DFT results

Q: What does r²SCAN+rVV10 give for ordered In0.75Ga0.25Sb (space group I-42m)?
A: The electron effective mass is 0.02 m_e.

Task: estimate the HSE06 hybrid DFT result for AcCr(PO4)2 (space group P-3).
Answer: sizes of the largest moments within atomic spheres (Cr) 2.45 μB